First-principles data

formula	space group	system	functional	remark	result
breaking of the Al-N bond in a cluster model of AlN, Al(OH)2(H2O)-NH2, on reaction with OH⁻ in the aqueous phase	-	hydrolytic pathway, 1 M etchant, 3 added explicit waters	r²SCAN-D4/SMD//B3LYP-D4	this method missed its lab check; includes the metal's uptake of water; the metal may hold too few waters	G(reactant complex) − G(separated reactants) at 25 °C -19.9 kJ/mol; ΔG_TS relative to the free reactants for Al–N bond scission at 25 °C -12.5 kJ/mol; ΔG(separated reactants → product complex) at 25 °C -30.8 kJ/mol
BAs:C (F-43m, [C] = 1.1×10²¹ cm⁻³, 3.12% of the As sublattice)	-	periodic charge-neutral doping, pristine r2SCAN lattice constants, SOC not included	r²SCAN	not checked against measurements	no. of itinerant holes per dopant atom 1
isolated Rh atom dissolved in bond-switching-generated amorphous SiO2 of standard density	-	in the +1 charge state, mean over the most stable site of each cell	r²SCAN	this method missed its lab check; the glass is a bond-switching model	d_min(Rh–X), X = any neighbouring atom 2.38 Å
(0001) surface of α-quartz SiO2 with 9.7 F per nm²	-	etch step (*O)SiF3 + Cl2(g) → *OCl + SiClF3(g) (Cl2 breaking the last Si-O back bond; once the site has reacted with 1 HF), surface unit cell of 1.44 nm²	transition-state theory on HSE06-D3(BJ)//r²SCAN+rVV10	r2SCAN+rVV10 missed its lab check on barriers; a lower path may exist	lg(r/s⁻¹) per free surface site at 25 °C, starting from the gas at a pressure of 1 Torr -46.7; lg(r/s⁻¹) per free surface site at 250 °C, starting from the gas at a pressure of 1 Torr -25.8; lg(r/s⁻¹) per free surface site at 600 °C, starting from the gas at a pressure of 1 Torr -14.5; base-10 logarithm of the forward rate constant in s⁻¹ at 25 °C, with the adsorbed state as the initial state -40.4; base-10 logarithm of the forward rate constant in s⁻¹ at 250 °C, with the adsorbed state as the initial state -18.2
non-crystalline In-Ga oxide of metal composition In:Ga = 1:2	-	Ga atom (with a share of the trapped electrons; neighbours O at 1.85, 1.96 and 1.98 Å; nearest metal In at 2.73 Å; 2.54 Å from the defect) at interstitial H (charge -1; as a hydroxyl; nearest metals Ga at 2.4 Å, Ga at 2.5 Å, Ga at 2.5 Å, In at 2.9 Å and Ga at 3.2 Å)	r²SCAN ΔSCF	not checked against measurements; a learned potential made the glass; metals trap two of the electrons, and in HSE06 such forms are almost never as stable as charge +1; without the cell's charged background, about 0.2 eV higher per unit of positive charge	gallium 2p core-level binding energy minus its mean value in the film without defects -0.80 eV
amorphous In2O3	-	11 non-hydroxyl O atoms (those within 4 Å of the defect) at interstitial H (charge -1; as a hydroxyl; nearest metals In at 2.6 Å, In at 2.7 Å, In at 2.8 Å, In at 3.5 Å and In at 3.6 Å)	r²SCAN	not checked against measurements; a learned potential made the glass; the structure isn't a minimum in HSE06; it may ionize in a larger cell; metals trap two of the electrons, and in HSE06 such forms are almost never as stable as charge +1; includes a lasting rearrangement of the glass; without the cell's charged background, about 0.2 eV higher per unit of positive charge	average O 1s XPS binding-energy shift (initial-state approximation, referenced to the same atoms without the defect) 0.08 eV
Zr impurity at the Sigma 11 (113) symmetric tilt boundary about [1-10] in fcc Rh	-	solute coverage of one atom per 0.84 nm²	RPBE	the same calculation in r2SCAN missed its lab check	lowest segregation energy, referenced to a substitutional site in bulk Rh (negative values favour segregation) -0.26 eV
amorphous InGaZnO_x (In/Ga/Zn molar ratio 10/1/1)	-	In atom (bonded to 5 O at 2.05 to 2.19 Å), defect-free, melt-quenched sample 5	r²SCAN	such values missed their lab check, which had only other elements; a learned potential made the glass; the sign means little, as η is near 1	C_Q (e²qQ/h) of ¹¹⁵In 198 MHz; quadrupolar asymmetry parameter η_Q 1
monoclinic HfO2	#14	In–F complex (In_Hf–F_O), ground-state structure at each charge state q	DD-r²SCAN	the supercell may bias an open shell's anisotropy; not checked against measurements	lowest principal elastic dipole moment at charge +1 and E_F = E_v (positive sign: defect expands the lattice) 2.0 eV; intermediate principal double-force moment of the defect (elastic dipole, positive = expansive), charge +1, Fermi level at the top of the valence band 5.5 eV; largest principal value of the elastic dipole tensor in charge state +1 with the Fermi level at the VBM (positive for lattice expansion) 6.0 eV
non-crystalline In-Zn oxide of metal composition In:Zn = 1:3	-	O atom (bonded to 2 In and 2 Zn; 2.89 Å from the defect) at an O vacancy with one H 2.4 Å away (charge -1; as H on metal; the missing O was bonded to 1 In and 3 Zn; the metals nearest to the vacant site are In at 1.7 Å, Zn at 1.8 Å, Zn at 2.0 Å, Zn at 2.3 Å and In at 3.3 Å)	LAK on r²SCAN geometries	such values missed their lab check; a learned potential made the glass; it may ionize in a larger cell; metals trap two of the electrons, and in HSE06 such forms are almost never as stable as charge +1	¹⁷O quadrupole coupling constant (C_Q) -2.66 MHz
Zn2SnO4 (P4122) with 12.5% of the Zn sites occupied by W (3.1×10²¹ cm⁻³)	-	periodically repeated neutral dopants, site with 6 O neighbors and point symmetry 2, r2SCAN lattice constants of the pristine host, no SOC	r²SCAN	not checked against measurements	folding-corrected band slope dE/dk at the Fermi surface relative to the undoped band's 0.92; Fermi-surface spectral weight of the unfolded band 95 %; tungsten admixture in the band at the Fermi energy 2.5 %; projection of the pristine host band onto the atom the dopant replaces, at the Fermi surface 1.9 %
hydroxylated m-ZrO2(-111) slab with 4.5 bridge-bonded OH per nm² of surface	-	Br atom (bonded to Hf; one of 2 alike) of intact adsorbed HfBr4, 0.75 nm⁻² coverage	r²SCAN on r²SCAN+rVV10 geometries	a bond of the surface opens	Bader atomic charge q(Br) in the electronic ground state -0.62 e; Bader charge of Br with the core hole (hole charge included) 0.10 e; ΔN_Bader of the adsorbate (core-hole state minus ground state, overestimates charge transfer) 0.20; initial-state Br 3d5/2 CLS range over like atoms (max − min) 0.29 eV